Formula	Symmetry	Case	Theory	Theoretical smallest direct gap [eV]
NaMg2AlS4 (100) surface	I-42m, #121	t_film = 15.0 Å	OFR2	2.292
In5GaSe3S3	Cm, #8	ultrathin sheet, 2L	HSE06+D3	2.097
Ba2MgP2	Cmc21	-	HSE	1.808
Cs5CuBi2 (11-20) surface	R-3m, #166	t_film = 16.1 Å	HISS+SOC	0.285